DFT results

Task: estimate the transition-state theory on rev-vdW-DF2//r²SCAN+rVV10 result for dicobalt hexacarbonyl tert-butylacetylene adsorbed on a full inhibitor layer of aniline (bound by aniline → C6H6N* + ½ H2; 4.5 per nm²), less one molecule per cell, on clean TiN(100) (slab cell with a surface area of 1.78 nm²) (remark: not checked against measurements; with estimated vibrations).
Answer: log10 of the first-order rate constant for molecular desorption in s⁻¹ at 150 °C 11.7